DFT results

free-standing ($\bar{1}$11) slab of monoclinic (P21/c) ZrO$_{2}$ with 5 cation layers, biaxially strained by -3%, no adsorbates
functional: r²SCAN+rVV10
remark: not checked against measurements
specific surface energy (mean of both faces, relative to the equally strained crystal): 1.3 J/m2
E$_{rel}$ (ref. bulk m-phase, P21/c, at zero strain): 416.8 meV per cation
energy of the equally strained parent crystal relative to the unstrained bulk monoclinic (P21/c) phase: 87.4 meV per cation
magnitude of the vacuum potential step across the slab: 0.00 eV

substrate-free HfO$_{2}$ film with a thickness of 16 cation layers, cut parallel to the (110) plane of the polar Pca21 crystal, polar axis along c, clean surfaces
functional: r²SCAN+rVV10
remark: not checked against measurements
specific surface energy (mean of both faces): 2.1 J/m2
relative energy with the bulk monoclinic (P21/c) phase set to zero: 340.3 meV per cation
polymorph energy of the bulk from which the slab was cut, measured from the monoclinic (P21/c) bulk: 44.8 meV per cation
magnitude of the vacuum potential step across the slab: 0.01 eV

free-standing (100) slab of monoclinic (P21/c) Hf$_{0.5}$Zr$_{0.5}$O$_{2}$ with 6 cation layers, alternating Hf and Zr planes, 2×1 supercell, clean surfaces
functional: PBEsol on r²SCAN+rVV10 geometries
remark: not checked against measurements
specific surface energy (mean of both faces): 1.7 J/m2
relative energy with the bulk monoclinic (P21/c) phase set to zero: 484.3 meV per cation
magnitude of the vacuum potential step across the slab: 0.00 eV